Ga₂AlAsSb₂ (space group P3m1, #156), (11-20) facet, 6.4 Å slab; r2SCAN; surface energy per unit area: 0.62 J/m2
CsCl-type TiZn, (110) facet, 13.1 Å slab; PBEsol; calculated electronic band gap: 0.00 eV